Simulation summary

clean (100)-oriented TiN surface, reaction [C5H7O2]* + Mo(C6H6)2 → [C5H7O2]Mo(C6H6)* + C6H6 at a full inhibitor layer of acetylacetone (enol) (bound by Hacac → C5H7O2* + ½ H2; 3.4 per nm²), in-plane cell area 1.78 nm², pressure of the gas 10 Pa
functional: transition-state theory on optB88-vdW//r²SCAN+rVV10
remark: not checked against measurements; a higher saddle may lie on the way; a spectator ligand has slipped on or left its metal; a structure isn't fully relaxed; an unconfirmed saddle; its electronic state is in doubt; with estimated vibrations
common logarithm of the net per-site reaction rate in s⁻¹ at 150 °C, competition from other reactions ignored: -38.5
common logarithm of the net per-site reaction rate in s⁻¹ at 250 °C, competition from other reactions ignored: -31.1
common logarithm of the net per-site reaction rate in s⁻¹ at 350 °C, competition from other reactions ignored: -26.1

amorphous Si3N4 with 4.3 NH2 and 4.3 NH per nm², reaction N-H* + Ru(tmm)(CO)3 → N-Ru(CO)3(tmm·H)* (Ru(tmm)(CO)3 = tricarbonyl(trimethylenemethane)ruthenium) at a full inhibitor layer of CF3COOH (bound by CF3COOH + NH2* → C2O2F3* + NH3; 3.4 per nm²), 1.16 nm² cell, gas at 10 Pa
functional: transition-state theory on ωB97M-V//r²SCAN+rVV10
remark: not checked against measurements; from a constrained structure, not a true saddle; its edge-sharing tetrahedra may be unusually reactive; one patch of a glass that a learned potential made; the product can fall back, so it assumes a further step that takes 1 s; the slab has a lower form; the true top may be higher; with estimated vibrations
common logarithm of the net per-site reaction rate in s⁻¹ at 150 °C, competition from other reactions ignored: -21.8
common logarithm of the net per-site reaction rate in s⁻¹ at 250 °C, competition from other reactions ignored: -19.8
common logarithm of the net per-site reaction rate in s⁻¹ at 350 °C, competition from other reactions ignored: -18.8